Calculated properties

Compound, Symmetry, Theory, Main component Vzz of the EFG tensor at Rb [×10²¹ V/m²], Main component Vzz of the EFG tensor at Ca [×10²¹ V/m²], Main component Vzz of the EFG tensor at Co [×10²¹ V/m²], Main component Vzz of the EFG tensor at H [×10²¹ V/m²], Asymmetry parameter η of the H EFG tensor, Unsigned quadrupole coupling constant (QCC) of H [MHz]
CoCaRbH6, F-43m, r²SCAN, 0.00, 0.00, 0.00, 0.98, 0.02, 0.068